First-principles data

* trigonal HfFeGe [P31m], neutral Ge vacancy (V(Ge)) (next to 6 Fe and 3 Hf), 27-atom cell, μ_i = μ_i(pure element): GGA-PBEsol E_f 2.55 eV
* rhombohedral InGaMgO4 [R3m], neutral Ga vacancy (V(Ga)), 28-atom cell, μ_i = μ_i(pure element): DFT-LDA E_f 9.72 eV
* tetragonal Hf2GeSiO8 [I-4], neutral Hf vacancy (V(Hf)) (site 2 of 2), 24-atom cell, μ_i = μ_i(pure element): GGA-PBE E_f 17.28 eV
* tetragonal LaYP2O8 [I-4m2], neutral P vacancy (V(P)) (site 2 of 2), 36-atom cell, μ_i = μ_i(pure element): MACE-MPA-0 (machine-learned potential) (remark: doubtful) E_f 15.81 eV
* rock-salt titanium mononitride, neutral interstitial C atom (C(i)), 32-atom simulation cell, Ti-rich chemical potentials: PET-OMat-S (machine-learned potential) E_f 5.47 eV
* monoclinic W4SeTe7 [Pm], neutral interstitial H atom (H(i)), 24-atom cell, μ_i = μ_i(pure element): PET-MAD-S 1.6 (machine-learned potential) (remark: doubtful: it includes the strain energy of another functional's geometry) E_f 0.38 eV
* monoclinic Si2CGe [Pm], neutral C vacancy (V(C)) (site 1 of 3), 24-atom cell, μ_i = μ_i(pure element): PET-OMat-S (machine-learned potential) E_f 1.18 eV
* trigonal Ge5C [P3m1], neutral interstitial He atom (He(i)), 24-atom simulation cell, C-rich chemical potentials: DFT-LDA (remark: doubtful: it includes the strain energy of another functional's geometry) E_f 0.60 eV
* rhombohedral NaLiTa2O6 [R3], neutral Li vacancy (V(Li)), 40-atom cell, μ_i = μ_i(pure element): GGA-PBE (remark: doubtful: it includes the strain energy of another functional's geometry) E_f 4.92 eV
* Ge4SSe2Te [Pm], neutral Te-on-Se antisite (site 2 of 2), 32-atom cell, from the pure elements: optB88-vdW (remark: doubtful: it includes the strain energy of another functional's geometry) E_f 0.63 eV
* Au [I4/mmm], neutral C interstitial, under +1.6% of biaxial strain in the (001) plane, 27-atom cell, from the pure elements: PET-MAD-S 1.6 (machine-learned potential) E_f 4.36 eV
* trigonal Ga4TeSe2S [P3m1], neutral S self-interstitial (S(i)), 32-atom cell, μ_i = μ_i(pure element): MACE-MPA-0 (machine-learned potential) (remark: doubtful: it includes the strain energy of another functional's geometry) E_f 1.44 eV
* monoclinic La2Y3LuO9 [Cm], neutral La-on-Y antisite defect (La(Y)) (site 1 of 3), 30-atom cell, μ_i = μ_i(pure element): LAK (remark: doubtful: it includes the strain energy of another functional's geometry) E_f 0.42 eV
* Hf2SnS6, neutral S vacancy (V(S)) (next to 1 Hf and 2 Sn) in a sheet, 27-atom cell, μ_i = μ_i(pure element): PET-OMAD-S (machine-learned potential) E_f 1.61 eV
* orthorhombic WMo3C4 [Pmm2], neutral Mo vacancy (V(Mo)) (site 2 of 2), 32-atom cell, μ_i = μ_i(pure element): GGA-PBE E_f 6.01 eV
* 6H-zinc(II) sulfide, neutral S vacancy (V(S)) (site 2 of 3), 36-atom simulation cell, Zn-rich chemical potentials: SevenNet-0 (machine-learned potential) E_f 2.32 eV
* WMo3Te8 [Imm2], neutral Te vacancy (site 4 of 4), 24-atom cell, from the pure elements: r²SCAN (remark: doubtful: it includes the strain energy of another functional's geometry) E_f 3.11 eV
* Hf3NbC4 [R-3m], neutral Nb vacancy, 32-atom cell, from the pure elements: PET-MAD-S 1.6 (machine-learned potential) E_f 7.46 eV
* SnGe9Si2 [P3m1], neutral Sn-on-Ge antisite (site 5 of 9), 36-atom cell, from the pure elements: SCAN (remark: doubtful: it includes the strain energy of another functional's geometry) E_f 0.33 eV
* Mg2SnSiN4 [Ama2], neutral Si-on-Sn antisite, 32-atom cell, from the pure elements: PET-MAD-S 1.6 (machine-learned potential) E_f -2.56 eV
* monoclinic Ga8Se5S3 [Cm], neutral Se vacancy (V(Se)) (site 2 of 5), 32-atom cell, μ_i = μ_i(pure element): MACE-MPA-0 (machine-learned potential) (remark: doubtful: it includes the strain energy of another functional's geometry) E_f 2.37 eV
* orthorhombic WMoC2 [Pmm2], neutral C self-interstitial (C(i)), 32-atom cell, μ_i = μ_i(pure element): GGA-PBEsol E_f 4.09 eV
* BaS2 [C2/c], neutral O interstitial, 24-atom cell, S-rich: GGA-PBE E_f -1.11 eV
* trigonal WSiC2 [P3m1], neutral W vacancy (V(W)) (site 2 of 2), 32-atom cell, μ_i = μ_i(pure element): PET-MAD-S 1.6 (machine-learned potential) E_f 2.48 eV